DFT results

Ag4Zn5Ga2 (space group C2/m) was studied in DFT (r2SCAN), where its interband ε2 (3 eV) equals 8.5 and its interband ε2 (5 eV) equals 2.8.

Within DFT (r2SCAN), RhPdB (space group C2/m) is found to have an interband ε2 (0.5 eV) of 61, an interband ε2 (0.75 eV) of 52, an interband ε2 (1 eV) of 40, an interband ε2 (1.25 eV) of 35, an interband ε2 (1.5 eV) of 25 and an interband ε2 (2 eV) of 19.

NdFe2Si2 (space group I4/mmm) was studied in DFT (r2SCAN), where its interband ε2 (3 eV) equals 11 and its interband ε2 (5 eV) equals 8.0.

Within DFT (r2SCAN), V2PtGa (space group P4/mmm) is found to have an interband ε2 (3 eV) of 18 and an interband ε2 (5 eV) of 8.7.

La4Co3Al16 (space group P4/mmm) was studied in DFT (r2SCAN), where its interband ε2 (0.5 eV) equals 34, its interband ε2 (0.75 eV) equals 36, its interband ε2 (1 eV) equals 39, its interband ε2 (1.25 eV) equals 33, its interband ε2 (1.5 eV) equals 27 and its interband ε2 (2 eV) equals 26.

Within DFT (r2SCAN), HoPtSn (space group P-62m) is found to have an interband ε2 (0.5 eV) of 8.3, an interband ε2 (0.75 eV) of 6.6, an interband ε2 (1 eV) of 14, an interband ε2 (1.25 eV) of 23, an interband ε2 (1.5 eV) of 29 and an interband ε2 (2 eV) of 21.

Pd8GeSb2 (space group Immm) was studied in DFT (r2SCAN), where its interband ε2 (0.5 eV) equals 65, its interband ε2 (0.75 eV) equals 58, its interband ε2 (1 eV) equals 44, its interband ε2 (1.25 eV) equals 35, its interband ε2 (1.5 eV) equals 31 and its interband ε2 (2 eV) equals 18.

La2Au3Sb (space group Fmmm) was studied in DFT (r2SCAN), where its interband ε2 (0.5 eV) equals 46, its interband ε2 (0.75 eV) equals 28, its interband ε2 (1 eV) equals 20, its interband ε2 (1.25 eV) equals 16, its interband ε2 (1.5 eV) equals 24 and its interband ε2 (2 eV) equals 17.

Ta3AlB8 (space group P6/mmm) was studied in DFT (r2SCAN), where its interband ε2 (0.5 eV) equals 74, its interband ε2 (0.75 eV) equals 48, its interband ε2 (1 eV) equals 35, its interband ε2 (1.25 eV) equals 26, its interband ε2 (1.5 eV) equals 30 and its interband ε2 (2 eV) equals 22.

Within DFT (r2SCAN), Sc3Zn2Al4 (space group C2/m) is found to have an interband ε2 (3 eV) of 14 and an interband ε2 (5 eV) of 9.9.

Within DFT (r2SCAN), Mg2ZrPd8 (space group C2/m) is found to have an interband ε2 (3 eV) of 15 and an interband ε2 (5 eV) of 5.7.

Within DFT (r2SCAN), HfPd12Al3 (space group P4/mmm) is found to have an interband ε2 (3 eV) of 13 and an interband ε2 (5 eV) of 6.6.